- W(CO)₆ adsorption complex on clean Pt(111), molecular adsorbate, areal density 0.94 nm⁻²: rev-vdW-DF2 (remark: at best metastable, as a reacted form is lower in r2SCAN+rVV10) minimum C-Pt distance between adsorbate C and surface Pt 1.97 Å